Computed values

- Ni at the Σ9 (221)[1-10] symmetric tilt grain boundary in bcc Mo, 1.12 solute atoms per nm²: r2SCAN meta-GGA (remark: this method missed its lab check) min. E$_{seg}$, E(most stable segregation site) − E(most stable site in bulk Mo) -2.02 eV